First-principles data

Crystal & Symmetry & Functional & Remark & Result \\
\hline
triclinic V$_{2}$AgO$_{6}$ & P-1 & r2SCAN+U & - & site magnetic moment (max.) 0.37 μB; magnetization 0.00 T; energy change from FM to the most stable non-FM ordering -47 meV per magnetic atom \\
trigonal Fe$_{13}$Y$_{8}$Ba$_{2}$ & P-3m1 & r²SCAN & - & site magnetic moment (max.) 2.77 μB; magnetization 0.52 T; absolute value of the spin polarization at E$_{F}$ 53 %; energy change from FM to the most stable non-FM ordering 9 meV per magnetic atom \\
trigonal Tc$_{3}$Cr$_{2}$V$_{4}$ & P-3m1 & r²SCAN & - & site magnetic moment (max.) 2.02 μB; magnetization 0.00 T; absolute value of the spin polarization at E$_{F}$ 0.00 %; energy change from FM to the most stable non-FM ordering -38.2 meV per magnetic atom \\
triclinic Gd1 Ge39 Sb1 Se31 Te8 & P1 & r²SCAN & the magnetic order is undecided & site magnetic moment (max.) 7.02 μB; magnetization 0.04 T; energy change from FM to the most stable non-FM ordering 0.0 meV per magnetic atom \\